DFT results

Formula, Symmetry, System, Method, Result
Al₂PtTi, P4/mmm, -, r2SCAN, density of states within about 0.2 eV of the Fermi energy 0.337 states/eV per atom; mean Fermi speed 4.417 10⁵ m/s
beta-elemental tin, I4₁/amd, "+4.5% shear, axes [110] and [001]", revTPSS, density of states within about 0.2 eV of the Fermi energy 0.463 states/eV per atom; mean Fermi speed 12.93 10⁵ m/s; strain energy 3.328 meV per atom; stress in shear 0.924 GPa